Computed values

SrLaFeMoO6 (P-42c, #112), couplings: orders-hse06, transition: Néel, kelvin: 300 | HSE06 fit to orders, Monte Carlo (remark: classical, and 481 K with the quantum factor) | Néel temperature from HSE06 energy mapping 278 K
BaSr2Tc3O9 (I4/mmm, #139), transition: Néel | HSE06 fit to orders, Monte Carlo | Néel temperature from HSE06 energy mapping 830 K
LaCuRe2O6 (R32, #155), transition: Néel | HSE06 fit to orders, Monte Carlo | Néel temperature from HSE06 energy mapping 952 K
Fe2OF4 (P21/c, #14), transition: Néel | HSE06 fit to orders, Monte Carlo | Néel temperature from HSE06 energy mapping 244 K
CaCuO2 (P4/mmm), transition: Néel | HSE06 fit to orders, Monte Carlo | Néel temperature from HSE06 energy mapping 310 K
Cs4MnFe3O8 (P21212, #18), transition: Néel | HSE06 fit to orders, Monte Carlo | Néel temperature from HSE06 energy mapping 566 K
Cu2O(SeO4) (C2/c, #15), transition: Néel | HSE06 fit to orders, Monte Carlo | Néel temperature from HSE06 energy mapping 36 K
KMnSb (P4/nmm) | HSE06 fit to orders, Monte Carlo (remark: classical, and 325 K with the quantum factor) | Néel temperature from HSE06 energy mapping 232 K
NaCaAlIrO6 (P4/n, #85), transition: Néel | HSE06 fit to orders, Monte Carlo | Néel temperature from HSE06 energy mapping 145 K
VB2O4 (C2/c), transition: Néel | HSE06 fit to orders, Monte Carlo | Néel temperature from HSE06 energy mapping 153 K
Cs2NiFeO4 (P-1, #2), transition: Néel | HSE06 fit to orders, Monte Carlo | Néel temperature from HSE06 energy mapping 826 K
KAgFeF6 (I-4, #82), couplings: orders-hse06, transition: Néel, kelvin: 300 | HSE06 fit to orders, Monte Carlo (remark: classical, and 567 K with the quantum factor) | Néel temperature from HSE06 energy mapping 278 K